Calculated properties

| Compound | Space group | System | Theory | Surface energy per unit area [J/m^2] |
|---|---|---|---|---|
| hexagonal WRh₃ | P6₃/mmc | (202̄1) facet | DFT (r2SCAN) | 2.82 |
| cubic double perovskite Ba₂ScTaO₆ | - | (110) facet | DFT (r2SCAN) | 1.48 |
| tetragonal ThCo₂Ge₂ | I4/mmm | (001) facet | DFT (r2SCAN) | 1.49 |
| cubic Na₁₅Pb₄ | I4̄3d | (111) facet | DFT (r2SCAN) | 0.36 |